At the HSE06 ΔSCF on r2SCAN+rVV10 geometries level, a surface Al atom (bonded to 3 O, and to O of the adsorbate; 0.3 Å above the adsorbate-free surface's top heavy atom) beside reacted hexafluoroacetylacetone (enol) (split into C5HF6O2 (on Al) and H (on O)) on bare α-Al$_{2}$O$_{3}$ (0001) substrate (surface coverage 0.73 nm⁻²) (remark: its lab check passed, but had no case like this; other products may be lower) shows an Al 2p3/2 BE shift from the substrate signal of 0.30 eV. According to PBEsol ΔSCF on r2SCAN+rVV10 geometries, a surface Al atom (bonded to 6 Ru and 4 Al, and to Ru of the adsorbate; level with the adsorbate-free surface's top heavy atom; one of 2 alike) beside reacted Ru(EtCp)2 (split into C14H17Ru (on Al and Ru) and H (on Ru)) on bare RuAl(110) (coverage 1.00 per nm²) (remark: its lab check passed, but had no case like this; other products may be lower) has an Al 2p3/2 BE shift from the substrate signal of 0.44 eV. According to r2SCAN ΔSCF on r2SCAN+rVV10 geometries, an Al atom (bonded to 2 C, and to O and Ru of the surface) of intact adsorbed AlHMe2 on O-precovered Ru(0001) (0.25 ML, hcp sites, 2×2) (surface coverage 0.99 nm⁻²) (remark: not checked against measurements; partly dissociated, with a bond stretched by over 18%; at best metastable, as a reacted form is lower) has a core-level Al 2p3/2 binding-energy shift (relative to Al bonded to H and 2 C in gaseous AlHMe2, after adding the adsorbate-free surface's work function) of -1.98 eV, an initial-state part of the Al 2p3/2 shift (relative to Al bonded to H and 2 C in gaseous AlHMe2, after adding the adsorbate-free surface's work function) of 0.57 eV and a final-state (screening) part of the Al 2p3/2 shift (relative to Al bonded to H and 2 C in gaseous AlHMe2, after adding the adsorbate-free surface's work function) of -2.55 eV. According to HSE06 ΔSCF on r2SCAN+rVV10 geometries, an Al atom (in AlCl3HHfO2; bonded to 2 O, and to 2 O of the surface) of the adsorbed product of the step Al-O-H* + HfCl4 → Al-O-HfCl3* + HCl (earlier: AlMe3 monomer binds at O-H and loses Me as CH4, then H2O replaces the grafted group's Me with OH, releasing CH4 (twice)) on α-cristobalite SiO$_{2}$(101) with 4.9 Q³ silanols/nm² (surface coverage 0.61 nm⁻²) (remark: not checked against measurements; the product may have lower forms) has an Al 2p3/2 core-level shift vs. Al bonded to 3 C in gas-phase Al(CH3)3 of 0.92 eV. According to PBEsol ΔSCF on r2SCAN+rVV10 geometries, a surface Al atom (bonded to 6 Ni and 2 Al, and to N of the adsorbate; 0.2 Å above the adsorbate-free surface's top heavy atom) beside intact adsorbed aniline on bare NiAl(110) (coverage 1.08 per nm²) (remark: its lab check passed, but had no case like this) has an Al 2p3/2 BE shift from the substrate signal of 0.30 eV. At the r2SCAN ΔSCF on r2SCAN+rVV10 geometries level, a surface Al atom (bonded to 3 N, and to N of the adsorbate; level with the adsorbate-free surface's top heavy atom) beside intact adsorbed NH3 on clean AlN(10$\bar{1}$0) surface (surface coverage 1.08 nm⁻²) (remark: its lab check passed, but had no case like this) shows an Al 2p3/2 BE shift from the substrate signal of 0.41 eV, an initial-state contribution to the substrate-referenced aluminum 2p3/2 binding-energy shift of 0.16 eV and a final-state contribution to the Al 2p3/2 core-level shift relative to the substrate peak of 0.25 eV. According to PBEsol ΔSCF on r2SCAN+rVV10 geometries, an Al atom (bonded to 3 Cl, and to O of the surface) of intact adsorbed AlCl3 on Ir(111)-(2×2) with 0.25 ML of O in fcc sites (surface coverage 0.98 nm⁻²) (remark: not checked against measurements) has an Al 2p3/2 BE shift from Al with 3 bonded Cl neighbors in AlCl$_{3}$ vapor (WF of the adsorbate-free surface added) of -2.77 eV. At the PBEsol ΔSCF on r2SCAN+rVV10 geometries level, an Al atom (in C2H7AlN; bonded to N and C, and to 3 N of the surface) of the adsorbed product of the step N-AlEt2* + NH3 → N-AlEt(NH2)* + C2H6 (earlier: AlEt3 monomer binds at N-H and loses Et as C2H6) on (0001)-oriented β-Si$_{3}$N$_{4}$ with surface concentrations of 6.0 × 10¹⁴ NH$_{2}$/cm² and 6.0 × 10¹⁴ NH/cm² (surface coverage 0.67 nm⁻²) (remark: not checked against measurements; the product may have lower forms) shows a shift in Al 2p3/2 binding energy from that of Al bonded to 3 C in triethylaluminium vapour of -2.06 eV. At the HSE06 ΔSCF on r2SCAN+rVV10 geometries level, an Al atom (bonded to O and 2 C, and to O of the surface) of intact adsorbed AlMe2(OiPr) on clean a-InGaZnO$_{4}$ slab (surface coverage 0.86 nm⁻²) (remark: not checked against measurements; one small patch, and a learned potential made the glass) shows an Al 2p3/2 core-level shift relative to Al bonded to O and 2 C in gas-phase AlMe2(OiPr) of -0.89 eV.